1. freestanding Hf0.5Zr0.5O2 membrane with (112) faces and 16 cation layers, derived from the tetragonal P42/nmc polymorph, indexed on a 3.6 × 3.6 × 5.2 Å cell, Hf and Zr in alternate planes, bare: one-shot HSE06 on r²SCAN+rVV10 orbitals and geometries (remark: this method missed its lab check; it may have no barrier to the lower form; only metastable; the k-mesh can miss a band edge) average bulk-referenced IP of the two surfaces 7.96 eV
2. isolated slab with 3 metal-atom layers built from bulk ferroelectric Pca21 HfO2 in the (111) orientation, polar axis c, with 1 × (F⁻ added on the positive face and O replaced by F on the negative face) per 45 Å² cell: one-shot HSE06 on r²SCAN+rVV10 orbitals and geometries (remark: this method missed its lab check; the k-mesh can miss a band edge) IP (bulk VBM, P⁺ surface) 8.67 eV, IE from the bulk valence band edge (P⁻ face) 8.12 eV
3. isolated slab with 6 metal-atom layers built from bulk ferroelectric Pca21 ZrO2 in the (001) orientation, polar axis c, at -1.5% biaxial strain, bare, faces named by its polarization as cut: r²SCAN+rVV10 (remark: not checked against measurements; the film left that phase as it relaxed, and what it became depends on the search; the k-mesh can miss a band edge) ionisation potential at the positive polar surface 7.59 eV, ionization energy of the negative polar surface 7.59 eV, electron affinity (positive polarization face) 3.67 eV, EA (negative polar face) 3.67 eV, computed E_gap (counting any surface states) 3.91 eV
4. substrate-free TiO2 film (tetragonal rutile, P42/mnm) with (110) orientation and 8 layers of cations, bare: r²SCAN+rVV10 (remark: the same calculation in HSE06 missed its lab check; the k-mesh can miss a band edge) average bulk-referenced IP of the two surfaces 7.48 eV